DFT-HSE06 predicts that a Ga antisite on the P site (GaP) in GaP (gallium monophosphide) (charge -1, spin 1/2, about Cs symmetry, nucleus: P with 4 Ga at 2.35 to 2.37 Å, 3.97 Å from the atom with the most spin) has a N↑ − N↓ in the atom's Voronoi cell of 0.034 electrons, a s-orbital spin population in the atom's PAW sphere of 0.002 electrons, a p-orbital spin population in the atom's PAW sphere of 0.016 electrons and an atomic d spin population ρ$_{d}$ (PAW sphere) of 0.002 electrons.
DD-PBE0 on HSE06 geometries predicts that a Be-for-C substitution (BeC) in 4H-carborundum (4H polytype, charge -1, spin 1/2, on the quasi-cubic site of C, about Cs symmetry, nucleus: Si with 4 C at 1.88 to 1.90 Å, 4.76 Å from the atom with the most spin, mean of 2 alike) has a N↑ − N↓ in the atom's Voronoi cell of 0.013 electrons.
PBEsol on HSE06 geometries gives the C-Nb pair (CO–NbHf) in m-hafnium(IV) oxide (charge -2, spin 1/2, on the O site with 4 Hf at a mean 2.20 Å, about C1 symmetry, nucleus: Hf with 6 O at 2.08 to 2.29 Å and 1 C at 2.17 Å, 3.88 Å from the atom with the most spin) a N↑ − N↓ in the atom's Voronoi cell of 0.025 electrons.
r2SCAN on HSE06 geometries predicts that the Nb-Sr pair (NbZr–SrZr) in baddeleyite (zirconium(IV) oxide) (charge -2, spin 1/2, about C1 symmetry, nucleus: O with 3 Zr at 2.07 to 2.34 Å and 1 Nb at 2.29 Å, 2.29 Å from the atom with the most spin) has a N↑ − N↓ in the atom's Voronoi cell of 0.028 electrons.
DD-PBE0 on HSE06 geometries gives a Cr-for-Ti substitution (CrTi) in anatase (titanium(IV) oxide) (charge 0, spin 1, about C2v symmetry, nucleus: Cr with 6 O at 1.77 to 2.06 Å, part of the defect and with the most spin) a N↑ − N↓ in the atom's Voronoi cell of 1.960 electrons.
DFT-HSE06 gives F on O's site next to Y on Hf's site in HfZrO4 in Pc (polar orthorhombic phase, Hf and Zr in alternate (001) planes, charge -1, spin 1/2, on the O site with 1 Hf and 2 Zr at a mean 2.11 Å, about C1 symmetry, nucleus: Zr with 7 O at 2.07 to 2.21 Å, 3.31 Å from the atom with the most spin) (remark: this charge is never the stable one) a N↑ − N↓ in the atom's Voronoi cell of 0.098 electrons, a s-orbital spin population in the atom's PAW sphere of 0.007 electrons and an atomic d spin population ρ$_{d}$ (PAW sphere) of 0.069 electrons.
r2SCAN on HSE06 geometries predicts that the Ga-Se pair (GaSi–SeSi) in Si (elemental silicon) (charge 0, spin 1/2, about C3v symmetry, nucleus: Si with 4 Si at 2.36 Å, 5.83 Å from the atom with the most spin, mean of 6 alike) (remark: probably depends on the cell's size) has a N↑ − N↓ in the atom's Voronoi cell of 0.008 electrons.